DFT results

Crystal  Symmetry  Theory  Result
InGa5P6  R3  MN12-SX  calculated Eg (direct) 1.946 eV
CaPdO3  Cmcm  GW (G0W0 from r²SCAN)  calculated E_gap 2.06 eV
RbPS2  Cc  DFT-HSE06  theoretical density 2.361 g cm⁻³; average distance from each atom to its closest neighbor 2.353 Å; unit cell dimension a 13.02 Å; cell parameter along the b axis 6.717 Å; c lattice constant 6.010 Å; β (conventional cell) 104.8 deg
BaZrAsPO8  Cm  DSH  calculated Eg (direct) 8.251 eV